formula	symmetry	case	theory	quadrupole coupling eQVzz/h of ²⁵Mg [MHz]	net spin on the atom (in its Voronoi cell) [electrons]
MgO	Fm-3m	Ti on Mg's site next to a vacancy of O, charge -1, spin 3/2, about C4v symmetry, nucleus: Mg with 5 O at 2.11 to 2.15 Å, 2.81 Å from the atom with the most spin, mean of 4 alike	r2SCAN on HSE06 geometries	-3.82	0.107